| Crystal | Symmetry | System | Theory | Remark | Result |
|---|---|---|---|---|---|
| orthorhombic Ta-Ni-Al-Ga compound TaNi3AlGa | Pmmm, No. 47 | 1 + 1 superlattice | PET-OMat-S (machine-learned potential) | - | volume 12.8 Å³/atom |
| ZrTaNbN | P4mm | 1 + 1 superlattice | PET-OMat-S (machine-learned potential) | - | formation energy -0.87 eV/atom |
| monoclinic PbSnTeSe | Pm, No. 6 | 1 + 1 superlattice | PET-MAD-S 1.6 (machine-learned potential) | - | volume 32.9 Å³/atom |
| tetragonal Cu-Ir-Al compound CuIrAl4 | P4/mmm, No. 123 | 1 + 1 superlattice | DFT (PBEsol) | - | theoretical band gap 0.00 eV |
| hexagonal Ti-Cu-Al compound Ti2CuAl3 | P-6m2, No. 187 | - | DFT (PBEsol) | - | density of states within about 0.4 eV of the Fermi level 0.500 states/eV per atom |
| tetragonal Ba2HFI2 | P-4m2, No. 115 | 1 + 1 superlattice | DFT-LDA | doubtful | hole mass (harmonic mean over directions) 0.940 m_e |
| orthorhombic Hf-Fe-Zn-Ag compound HfFeZn2Ag2 | Imm2, No. 44 | 1 + 1 superlattice | DFT (PBEsol) | - | theoretical band gap 0.00 eV |
| Zr8Rh2FeNi | P422 | 1 + 1 superlattice | LAK | doubtful: it includes the strain energy of another functional's geometry | formation energy -0.25 eV/atom |
| orthorhombic Ag2SiTeSe2 | Cmc21, No. 36 | - | SevenNet-0+D3(BJ) (machine-learned potential) | doubtful: it relaxed to a cell whose proportions differ from the given one's by over 8% | elastic Debye temperature 135.7 K |
| monoclinic Mg2SiGeO6 | C2/m, No. 12 | 1 + 1 superlattice | r2SCAN meta-GGA | - | mean electron effective mass 0.38 m_e |
| hexagonal Cu-Ni compound CuNi | P-6m2, No. 187 | 1 + 1 superlattice | SOGGA | - | volume 10.7 Å³/atom |
| trigonal Ga4TeSeS2 | P3m1, No. 156 | 1 + 1 superlattice | PET-OMat-S+D3(BJ) (machine-learned potential) | - | shear modulus (Hill average) 17.26 GPa; Young's modulus (Hill average) 43.58 GPa; highest zone-centre vibration of the computed cell 316.8 cm⁻¹; Poisson's ratio (Hill average) 0.262 |
| tetragonal thallium potassium cadmium oxide (TlKCdO2) | I4mm, No. 107 | - | DFT (PBEsol) | - | hole mass (harmonic mean over directions) 0.593 m_e |
| A15 Ti3Pt | - | - | r2SCAN meta-GGA | - | formation energy -0.70 eV/atom |
| SrNiCuGe | P63mc | - | PET-OMat-S (machine-learned potential) | - | formation energy -0.33 eV/atom |
| cubic V-Ir compound VIr3 | Pm-3m, No. 221 | - | DFT (PBEsol) | - | density of states within about 0.4 eV of the Fermi level 0.674 states/eV per atom |
| orthorhombic lead sulfide (PbS2) | Pnnm, No. 58 | - | DFT-LDA | - | median energy of the optical transitions 3.126 eV |
| tetragonal BeHgSiGeAs4 | I-4, No. 82 | 1 + 1 superlattice | EV93 | - | hole mass (harmonic mean over directions) 0.162 m_e |
| orthorhombic rubidium potassium oxide (RbKO2) | Aem2, No. 39 | 1 + 1 superlattice | mBEEF | - | mean electron effective mass 1.08 m_e |
| tetragonal Zr-Nb-Al-Ga compound Zr2Nb2AlGa | P4/nmm, No. 129 | 2 + 2 superlattice | r2SCAN meta-GGA | - | reflectance at 589 nm 47.98 %; refractive index at 589 nm 2.983; extinction coefficient at 589 nm 2.660; refractive index at 193 nm 1.817; extinction coefficient at 193 nm 1.847 |
| monoclinic osmium ruthenium nitride (OsRuN4) | P2/m, No. 10 | 1 + 1 superlattice | DFT (PBEsol) | - | formation energy 0.25 eV/atom |
| rhombohedral cesium lanthanum sulfide (CsLaS2) | R-3m, No. 166 | - | HSE06 hybrid DFT | - | theoretical band gap 3.32 eV |
| tetragonal LaNbVSi2C | P4/mmm, No. 123 | 1 + 1 superlattice | DFT (PBEsol) | - | formation energy -0.64 eV/atom |
| Hf3Au | P4/mmm | - | SCAN | doubtful: it includes the strain energy of another functional's geometry | formation energy -0.40 eV/atom |